Simulation summary

| formula | space group | case | theory | shortest N-Ir distance [Å] |
|---|---|---|---|---|
| Ir | Fm-3m | Mn-N pair (Mn on Ir's site and interstitial N), 108-site supercell, 4.22 Å apart, sharing 1 host neighbour, N beside 4 Ir | r²SCAN | 1.91 |